DFT results

Formula, Functional, Remark, "Surface migration energy by the hopping mechanism, easiest direction [eV]"
isolated Mo adatom on Cu(100) whose top layer contains Pb at a fraction of 1/4, DFT (PBEsol), "not checked against measurements; the adatom is metastable, as it's lower once it enters or rearranges the surface; it may sink or react before it hops; functionals disagree on its spin; the added element's arrangement is assumed", 0.541